First-principles data

orthorhombic rhodium silicide by r²SCAN => spin polarization of the current (negative for minority spin) 0.00 %, ω<sub>p</sub>,min over all directions 1.24 eV, plasma frequency maximized over polarization directions 3.45 eV, resistivity–mean free path product 29.4 10⁻¹⁶ Ω m², best-axis ρλ product 16.6 10⁻¹⁶ Ω m², (ρλ)_max (worst axis) 101.5 10⁻¹⁶ Ω m²
Co1 Fe2 (P-3m1) by r²SCAN => spin polarization of the current (negative for minority spin) 79 %, ω<sub>p</sub>,min over all directions 6.03 eV, plasma frequency maximized over polarization directions 6.08 eV, resistivity–mean free path product 11.0 10⁻¹⁶ Ω m², best-axis ρλ product 10.8 10⁻¹⁶ Ω m², (ρλ)_max (worst axis) 11.3 10⁻¹⁶ Ω m²
Co1 Si1 W1 (Ama2) by r²SCAN => spin polarization of the current (negative for minority spin) 0.00 %, ω<sub>p</sub>,min over all directions 1.50 eV, plasma frequency maximized over polarization directions 2.57 eV, resistivity–mean free path product 36.6 10⁻¹⁶ Ω m², best-axis ρλ product 23.8 10⁻¹⁶ Ω m², (ρλ)_max (worst axis) 58.3 10⁻¹⁶ Ω m²
TaRuSi (Pnma) by r²SCAN => spin polarization of the current (negative for minority spin) 0.00 %, ω<sub>p</sub>,min over all directions 2.51 eV, plasma frequency maximized over polarization directions 3.80 eV, resistivity–mean free path product 15.9 10⁻¹⁶ Ω m², best-axis ρλ product 12.1 10⁻¹⁶ Ω m², (ρλ)_max (worst axis) 22.5 10⁻¹⁶ Ω m²
Al3 Fe2 (C2/m) by r²SCAN => spin polarization of the current (negative for minority spin) 0.00 %, ω<sub>p</sub>,min over all directions 1.85 eV, plasma frequency maximized over polarization directions 3.66 eV, resistivity–mean free path product 19.7 10⁻¹⁶ Ω m², best-axis ρλ product 10.7 10⁻¹⁶ Ω m², (ρλ)_max (worst axis) 42.3 10⁻¹⁶ Ω m²
Be2 Mo1 (P6<sub>3</sub>/mmc) by r²SCAN => spin polarization of the current (negative for minority spin) 0.00 %, ω<sub>p</sub>,min over all directions 2.61 eV, plasma frequency maximized over polarization directions 3.23 eV, resistivity–mean free path product 25.8 10⁻¹⁶ Ω m², best-axis ρλ product 20.5 10⁻¹⁶ Ω m², (ρλ)_max (worst axis) 29.7 10⁻¹⁶ Ω m²
Ni5 Zr1 (P6/mmm) by r²SCAN => spin polarization of the current (negative for minority spin) 2 %, ω<sub>p</sub>,min over all directions 3.86 eV, plasma frequency maximized over polarization directions 4.61 eV, resistivity–mean free path product 10.1 10⁻¹⁶ Ω m², best-axis ρλ product 7.9 10⁻¹⁶ Ω m², (ρλ)_max (worst axis) 11.7 10⁻¹⁶ Ω m²
Ni7 Si1 (Fm-3m) by r²SCAN => spin polarization of the current (negative for minority spin) 21 %, ω<sub>p</sub>,min over all directions 4.07 eV, plasma frequency maximized over polarization directions 4.07 eV, resistivity–mean free path product 9.9 10⁻¹⁶ Ω m², best-axis ρλ product 9.9 10⁻¹⁶ Ω m², (ρλ)_max (worst axis) 9.9 10⁻¹⁶ Ω m²